DFT results

BiSb5Te6 (space group P3m1), Ge substituting for Sb (site 5 of 5), 20% Ge | HSE06 (remark: doubtful) | net spin magnetisation per cell 0.000 Bohr magnetons | largest atomic spin magnetic moment 0.000 Bohr magnetons
Mg$_5$ZnO$_6$ (space group Amm2, #38), neutral Zn vacancy defect (VZn), 48 atoms per supercell | r²SCAN (remark: doubtful) | net spin magnetisation per cell 1.984 Bohr magnetons